Computed values

[PBEsol] VZr (Pm-3m), +1.2% uniaxial strain parallel to [001] (remark: doubtful): D(E) averaged from about 0.4 eV below to about 0.4 eV above EF = 1.204 states/eV per atom
[PBEsol] Ba3Hf2Te7 (I4/mmm): D(E) averaged from about 0.4 eV below to about 0.4 eV above EF = 0.161 states/eV per atom
[PBEsol] PNbSb2O10 (Pm) (remark: doubtful): D(E) averaged from about 0.4 eV below to about 0.4 eV above EF = 0.084 states/eV per atom
[PBEsol] PdCoSi (Pm) (remark: doubtful): D(E) averaged from about 0.4 eV below to about 0.4 eV above EF = 0.682 states/eV per atom
[PBEsol] ZrMo7Si8 (Pmmm), cell parameters taken from ZrTi7Si8: D(E) averaged from about 0.4 eV below to about 0.4 eV above EF = 0.759 states/eV per atom
[PBE] Pt6STe5 (Cm): D(E) averaged from about 0.4 eV below to about 0.4 eV above EF = 0.468 states/eV per atom
[r2SCAN] C2Ge3Si7 (Cm): D(E) averaged from about 0.4 eV below to about 0.4 eV above EF = 0.126 states/eV per atom
[PBEsol] CuV2Se4 (Fd-3m) (remark: not the ground state): D(E) averaged from about 0.4 eV below to about 0.4 eV above EF = 0.762 states/eV per atom, spin polarisation of the electronic states near the Fermi level = 78.92 %, highest spin moment of any atom = 1.516 μB